Computed values

Compound, System, Functional, Remark, Result
Ge (Fd-3m) with Al on 3.12% of the Ge sites (1.4×10²¹ cm⁻³), "periodic array of neutral dopants, at the undoped r2SCAN lattice, no spin-orbit coupling, conduction band edge taken at L", HSE06 on r2SCAN geometries, this method missed its lab check, energy upshift ΔE of the fundamental absorption edge 0.847 eV; optical effective mass of holes m*_opt 0.319 mₑ; ħω_p 2.43 eV
"Cl-substituted β-Ga2O3 (C2/m, Cl on O sites, Cl/(Cl+O) = 5.56 at.%, 3.2×10²¹ cm⁻³)", "periodic array of neutral dopants, site beside 3 Ga (1 of them tetrahedral), at the undoped r2SCAN lattice, no spin-orbit coupling", DFT (r2SCAN), the same calculation in HSE06 missed its lab check, band-filling shift of the absorption edge for as many electrons in the rigid bands of the dopant-free host 1.910 eV; optical mass m_opt of the unperturbed host bands filled to the same electron concentration 0.593 mₑ; unscreened plasma energy Ep for an equal density of conduction electrons in the frozen band structure of the undoped crystal 2.72 eV
"Lu-substituted R3m InGaZnO4 (Zn-site fraction 6.25%, dopant density 7.7×10²⁰ cm⁻³)", "crystal with separate Ga and Zn layers, neutral dopants in a periodic supercell, undoped r2SCAN lattice parameters, without SOC", TASK on r2SCAN geometries, the same calculation in HSE06 missed its lab check, band-filling shift of the absorption edge for as many electrons in the rigid bands of the dopant-free host 0.922 eV; optical mass m_opt of the unperturbed host bands filled to the same electron concentration 0.402 mₑ; unscreened plasma energy Ep for an equal density of conduction electrons in the frozen band structure of the undoped crystal 1.62 eV
"Se-doped InAs (F-43m, 2.8×10²⁰ cm⁻³, 1.56% of As sites substituted)", "periodic doping, neutral charge state, lattice vectors held at pristine r2SCAN+rVV10 values, SOC off", TASK on r2SCAN geometries, the same calculation in HSE06 missed its lab check, band-filling shift of the absorption edge for as many electrons in the rigid bands of the dopant-free host 1.230 eV; optical mass m_opt of the unperturbed host bands filled to the same electron concentration 0.255 mₑ; unscreened plasma energy Ep for an equal density of conduction electrons in the frozen band structure of the undoped crystal 1.23 eV
In2O3 (Ia-3) with W on 6.25% of the In sites (1.9×10²¹ cm⁻³), "periodic array of neutral dopants, site beside 6 O, at the undoped r2SCAN lattice, site symmetry 2, no spin-orbit coupling", TASK on r2SCAN geometries, "the same calculation in HSE06 missed its lab check; another form is close in energy, and other methods may prefer it", band-filling shift of the absorption edge for as many electrons in the rigid bands of the dopant-free host 1.623 eV; optical mass m_opt of the unperturbed host bands filled to the same electron concentration 0.461 mₑ; unscreened plasma energy Ep for an equal density of conduction electrons in the frozen band structure of the undoped crystal 2.39 eV
"Zn-doped InAs (F-43m, 5.6×10²⁰ cm⁻³, 3.12% of In sites substituted)", "periodic doping, neutral charge state, lattice vectors held at pristine r2SCAN+rVV10 values, SOC off", DFT (r2SCAN), the same calculation in HSE06 missed its lab check, energy upshift ΔE of the fundamental absorption edge 0.397 eV; optical effective mass of holes m*_opt 0.479 mₑ; ħω_p 1.26 eV
GaAs (F-43m) with a substitutional silicon concentration of 1.4×10²¹ cm⁻³ (6.25% of the arsenic sublattice), "without spin-orbit coupling, periodic arrangement of neutral dopant atoms, undoped bulk r2SCAN cell dimensions", TASK on r2SCAN geometries, the same calculation in HSE06 missed its lab check, "rigid-band blue shift of the absorption edge of the undoped host at the same hole density 0.637 eV; optical effective mass m*_opt (undoped host, rigid bands, same hole concentration) 0.425 mₑ; unscreened plasma energy of the undoped host in the rigid-band approximation at the same hole concentration 2.11 eV"
"SnO2:Cl (P42/mnm, 2.08% of the O sublattice, [Cl] = 1.1×10²¹ cm⁻³)", "neutral dopants in a periodic supercell, undoped r2SCAN lattice parameters, C2v site symmetry, without SOC", TASK on r2SCAN geometries, "the same calculation in HSE06 missed its lab check; another form is close in energy, and other methods may prefer it", band-filling shift of the absorption edge for as many electrons in the rigid bands of the dopant-free host 1.405 eV; optical mass m_opt of the unperturbed host bands filled to the same electron concentration 0.414 mₑ; unscreened plasma energy Ep for an equal density of conduction electrons in the frozen band structure of the undoped crystal 1.96 eV
InGaZnO4 (space group R3m) doped with 3.1×10²¹ cm⁻³ Zr on 25% of the Zn sites, "crystal with separate Ga and Zn layers, neutral dopants in a periodic supercell, undoped r2SCAN lattice parameters, without SOC", HSE06 on r2SCAN geometries, this method missed its lab check, band-filling shift of the absorption edge for as many electrons in the rigid bands of the dopant-free host 2.753 eV; optical mass m_opt of the unperturbed host bands filled to the same electron concentration 0.764 mₑ; unscreened plasma energy Ep for an equal density of conduction electrons in the frozen band structure of the undoped crystal 3.33 eV
GaAs (F-43m) with Cd on 3.7% of the Ga sites (8.1×10²⁰ cm⁻³), "periodic array of neutral dopants, at the undoped r2SCAN lattice, no spin-orbit coupling", LAK on r2SCAN geometries, the same calculation in HSE06 missed its lab check, energy upshift ΔE of the fundamental absorption edge 0.325 eV; optical effective mass of holes m*_opt 0.449 mₑ; ħω_p 1.58 eV
InGaZnO4 (space group R3m) doped with 1.4×10²¹ cm⁻³ W on 11.1% of the In sites, "crystal with separate Ga and Zn layers, neutral dopants in a periodic supercell, undoped r2SCAN lattice parameters, Cs site symmetry, without SOC", TASK on r2SCAN geometries, "the same calculation in HSE06 missed its lab check; dopant states pin the Fermi level, so the carrier count is an estimate", band-filling shift of the absorption edge for as many electrons in the rigid bands of the dopant-free host 0.464 eV; optical mass m_opt of the unperturbed host bands filled to the same electron concentration 0.333 mₑ; unscreened plasma energy Ep for an equal density of conduction electrons in the frozen band structure of the undoped crystal 0.979 eV
InGaZnO4 (space group R3m) doped with 1.4×10²¹ cm⁻³ Ce on 11.1% of the Ga sites, "crystal with separate Ga and Zn layers, neutral dopants in a periodic supercell, undoped r2SCAN lattice parameters, without SOC", TASK on r2SCAN geometries, "the same calculation in HSE06 missed its lab check; dopant states pin the Fermi level, so the carrier count is an estimate", band-filling shift of the absorption edge for as many electrons in the rigid bands of the dopant-free host 0.494 eV; optical mass m_opt of the unperturbed host bands filled to the same electron concentration 0.338 mₑ; unscreened plasma energy Ep for an equal density of conduction electrons in the frozen band structure of the undoped crystal 1.03 eV
Ge (Fd-3m) with B on 0.463% of the Ge sites (2.0×10²⁰ cm⁻³), "periodic array of neutral dopants, at the undoped r2SCAN lattice, no spin-orbit coupling, conduction band edge taken at L", TASK on r2SCAN geometries, the same calculation in HSE06 missed its lab check, "rigid-band blue shift of the absorption edge of the undoped host at the same hole density 0.332 eV; optical effective mass m*_opt (undoped host, rigid bands, same hole concentration) 0.238 mₑ; unscreened plasma energy of the undoped host in the rigid-band approximation at the same hole concentration 1.08 eV"
"In2O3 (cubic, Ia-3) with 6.25% Hf occupancy of the In sublattice (1.9×10²¹ cm⁻³)", "ordered neutral dopants, site CN = 6 (O neighbors), undoped-host lattice (r2SCAN), site sym. 2, w/o SOC", LAK on r2SCAN geometries, "the same calculation in HSE06 missed its lab check; another form is close in energy, and other methods may prefer it", band-filling shift of the absorption edge for as many electrons in the rigid bands of the dopant-free host 1.680 eV; optical mass m_opt of the unperturbed host bands filled to the same electron concentration 0.463 mₑ; unscreened plasma energy Ep for an equal density of conduction electrons in the frozen band structure of the undoped crystal 2.39 eV
"Ge-doped ZnO (P63mc, 2.08% of Zn sites substituted, 8.8×10²⁰ cm⁻³)", "without spin-orbit coupling, periodic arrangement of neutral dopant atoms, undoped bulk r2SCAN cell dimensions", DFT (r2SCAN), the same calculation in HSE06 missed its lab check, band-filling shift of the absorption edge for as many electrons in the rigid bands of the dopant-free host 1.648 eV; optical mass m_opt of the unperturbed host bands filled to the same electron concentration 0.523 mₑ; unscreened plasma energy Ep for an equal density of conduction electrons in the frozen band structure of the undoped crystal 2.16 eV
"C-doped InP (F-43m, 7.3×10²⁰ cm⁻³, 3.7% of P sites substituted)", "periodic doping, neutral charge state, lattice vectors held at pristine r2SCAN+rVV10 values, SOC off", DFT (r2SCAN), the same calculation in HSE06 missed its lab check, "rigid-band blue shift of the absorption edge of the undoped host at the same hole density 0.359 eV; optical effective mass m*_opt (undoped host, rigid bands, same hole concentration) 0.517 mₑ; unscreened plasma energy of the undoped host in the rigid-band approximation at the same hole concentration 1.39 eV"
crystalline germanium (Fd-3m) with 3.4×10²⁰ cm⁻³ of gallium impurities occupying 0.781% of the lattice sites, "periodically repeated neutral dopants, lattice constants fixed at the undoped r2SCAN values, no SOC, L-point conduction band edge", DFT (r2SCAN), the same calculation in HSE06 missed its lab check, "rigid-band blue shift of the absorption edge of the undoped host at the same hole density 0.421 eV; optical effective mass m*_opt (undoped host, rigid bands, same hole concentration) 0.267 mₑ; unscreened plasma energy of the undoped host in the rigid-band approximation at the same hole concentration 1.33 eV"
"Si-doped InAs (F-43m, 6.6×10²⁰ cm⁻³, 3.7% of In sites substituted)", "periodic doping, neutral charge state, lattice vectors held at pristine r2SCAN+rVV10 values, SOC off", HSE06 on r2SCAN geometries, this method missed its lab check, band-filling shift of the absorption edge for as many electrons in the rigid bands of the dopant-free host 1.514 eV; optical mass m_opt of the unperturbed host bands filled to the same electron concentration 0.233 mₑ; unscreened plasma energy Ep for an equal density of conduction electrons in the frozen band structure of the undoped crystal 1.97 eV
InP (F-43m) with Cd on 3.12% of the In sites (6.1×10²⁰ cm⁻³), "periodic array of neutral dopants, at the undoped r2SCAN+rVV10 lattice, no spin-orbit coupling", LAK on r2SCAN geometries, the same calculation in HSE06 missed its lab check, "rigid-band blue shift of the absorption edge of the undoped host at the same hole density 0.315 eV; optical effective mass m*_opt (undoped host, rigid bands, same hole concentration) 0.551 mₑ; unscreened plasma energy of the undoped host in the rigid-band approximation at the same hole concentration 1.24 eV"
"Cd-doped InAs (F-43m, 5.6×10²⁰ cm⁻³, 3.12% of In sites substituted)", "periodic doping, neutral charge state, lattice vectors held at pristine r2SCAN+rVV10 values, SOC off", HSE06 on r2SCAN geometries, this method missed its lab check, energy upshift ΔE of the fundamental absorption edge 0.369 eV; optical effective mass of holes m*_opt 0.450 mₑ; ħω_p 1.30 eV
"Sn-doped InAs (F-43m, 2.8×10²⁰ cm⁻³, 1.56% of In sites substituted)", "periodic doping, neutral charge state, lattice vectors held at pristine r2SCAN+rVV10 values, SOC off", TASK on r2SCAN geometries, the same calculation in HSE06 missed its lab check; the sampled k-points may miss some valleys, absorption-edge blueshift for the pristine host with as many added electrons and a uniform compensating background 1.221 eV; optical effective mass for the same electron doping modelled by a uniform neutralising background instead of dopants 0.255 mₑ; unscreened plasma frequency of the undoped host with the same number of electrons in a jellium background 1.23 eV
InAs (F-43m) with Si on 1.56% of the In sites (2.8×10²⁰ cm⁻³), "periodic array of neutral dopants, at the undoped r2SCAN+rVV10 lattice, no spin-orbit coupling", DFT (r2SCAN), the same calculation in HSE06 missed its lab check, band-filling shift of the absorption edge for as many electrons in the rigid bands of the dopant-free host 1.291 eV; optical mass m_opt of the unperturbed host bands filled to the same electron concentration 0.233 mₑ; unscreened plasma energy Ep for an equal density of conduction electrons in the frozen band structure of the undoped crystal 1.28 eV
"Cd-doped InAs (F-43m, 6.6×10²⁰ cm⁻³, 3.7% of In sites substituted)", "periodic doping, neutral charge state, lattice vectors held at pristine r2SCAN+rVV10 values, SOC off", DFT (r2SCAN), the same calculation in HSE06 missed its lab check, "rigid-band blue shift of the absorption edge of the undoped host at the same hole density 0.431 eV; optical effective mass m*_opt (undoped host, rigid bands, same hole concentration) 0.478 mₑ; unscreened plasma energy of the undoped host in the rigid-band approximation at the same hole concentration 1.38 eV"
"Se-doped GaAs (F-43m, 3.4×10²⁰ cm⁻³, 1.56% of As sites substituted)", "without spin-orbit coupling, periodic arrangement of neutral dopant atoms, undoped bulk r2SCAN cell dimensions", TASK on r2SCAN geometries, the same calculation in HSE06 missed its lab check, band-filling shift of the absorption edge for as many electrons in the rigid bands of the dopant-free host 0.592 eV; optical mass m_opt of the unperturbed host bands filled to the same electron concentration 0.189 mₑ; unscreened plasma energy Ep for an equal density of conduction electrons in the frozen band structure of the undoped crystal 1.58 eV
"Ce-substituted β-Ga2O3 (C2/m, Ce on Ga sites, Ce/(Ce+Ga) = 4.17 at.%, 1.6×10²¹ cm⁻³)", "periodically repeated neutral dopants, site with 6 O neighbors and point symmetry m, r2SCAN lattice constants of the pristine host, no SOC", DFT (r2SCAN), "the same calculation in HSE06 missed its lab check; dopant states pin the Fermi level, so the carrier count is an estimate", band-filling shift of the absorption edge for as many electrons in the rigid bands of the dopant-free host 0.571 eV; optical mass m_opt of the unperturbed host bands filled to the same electron concentration 0.344 mₑ; unscreened plasma energy Ep for an equal density of conduction electrons in the frozen band structure of the undoped crystal 1.13 eV
InAs (F-43m) with Te on 3.7% of the As sites (6.6×10²⁰ cm⁻³), "periodic array of neutral dopants, at the undoped r2SCAN+rVV10 lattice, no spin-orbit coupling", DFT (r2SCAN), the same calculation in HSE06 missed its lab check; the sampled k-points may miss some valleys, absorption-edge blueshift for the pristine host with as many added electrons and a uniform compensating background 1.438 eV; optical effective mass for the same electron doping modelled by a uniform neutralising background instead of dopants 0.238 mₑ; unscreened plasma frequency of the undoped host with the same number of electrons in a jellium background 1.95 eV
crystalline germanium (Fd-3m) with 6.8×10²⁰ cm⁻³ of indium impurities occupying 1.56% of the lattice sites, "periodically repeated neutral dopants, lattice constants fixed at the undoped r2SCAN values, no SOC, L-point conduction band edge", DFT (r2SCAN), the same calculation in HSE06 missed its lab check, "optical band gap widening (undoped host, same hole concentration, jellium background) 0.644 eV; hole optical mass in the jellium-doped pure host at equal carrier density 0.288 mₑ; unscreened plasma frequency ħω_p (undoped host, same hole density, compensating jellium) 1.81 eV"
InGaZnO4 (R3m) with Sn on 6.25% of the Ga sites (7.7×10²⁰ cm⁻³), "crystal with Ga and Zn in separate layers, periodic array of neutral dopants, at the undoped r2SCAN lattice, no spin-orbit coupling", DFT (r2SCAN), the same calculation in HSE06 missed its lab check, band-filling shift of the absorption edge for as many electrons in the rigid bands of the dopant-free host 1.005 eV; optical mass m_opt of the unperturbed host bands filled to the same electron concentration 0.391 mₑ; unscreened plasma energy Ep for an equal density of conduction electrons in the frozen band structure of the undoped crystal 1.64 eV
"Cd-doped InAs (F-43m, 2.8×10²⁰ cm⁻³, 1.56% of In sites substituted)", "periodic doping, neutral charge state, lattice vectors held at pristine r2SCAN+rVV10 values, SOC off", DFT (r2SCAN), the same calculation in HSE06 missed its lab check, "rigid-band blue shift of the absorption edge of the undoped host at the same hole density 0.247 eV; optical effective mass m*_opt (undoped host, rigid bands, same hole concentration) 0.468 mₑ; unscreened plasma energy of the undoped host in the rigid-band approximation at the same hole concentration 0.904 eV"
"F-doped ZnO (P63mc, 1.39% of O sites substituted, 5.9×10²⁰ cm⁻³)", "without spin-orbit coupling, periodic arrangement of neutral dopant atoms, undoped bulk r2SCAN cell dimensions", LAK on r2SCAN geometries, the same calculation in HSE06 missed its lab check, band-filling shift of the absorption edge for as many electrons in the rigid bands of the dopant-free host 0.923 eV; optical mass m_opt of the unperturbed host bands filled to the same electron concentration 0.398 mₑ; unscreened plasma energy Ep for an equal density of conduction electrons in the frozen band structure of the undoped crystal 1.43 eV
InAs (F-43m) with a substitutional tin concentration of 1.1×10²¹ cm⁻³ (6.25% of the indium sublattice), "periodic doping, neutral charge state, lattice vectors held at pristine r2SCAN+rVV10 values, SOC off", DFT (r2SCAN), the same calculation in HSE06 missed its lab check, band-filling shift of the absorption edge for as many electrons in the rigid bands of the dopant-free host 1.569 eV; optical mass m_opt of the unperturbed host bands filled to the same electron concentration 0.256 mₑ; unscreened plasma energy Ep for an equal density of conduction electrons in the frozen band structure of the undoped crystal 2.45 eV
GaAs (F-43m) with a substitutional tin concentration of 1.4×10²¹ cm⁻³ (6.25% of the gallium sublattice), "without spin-orbit coupling, periodic arrangement of neutral dopant atoms, undoped bulk r2SCAN cell dimensions", LAK on r2SCAN geometries, the same calculation in HSE06 missed its lab check; the sampled k-points may miss some valleys, absorption-edge blueshift for the pristine host with as many added electrons and a uniform compensating background 0.743 eV; optical effective mass for the same electron doping modelled by a uniform neutralising background instead of dopants 0.248 mₑ; unscreened plasma frequency of the undoped host with the same number of electrons in a jellium background 2.76 eV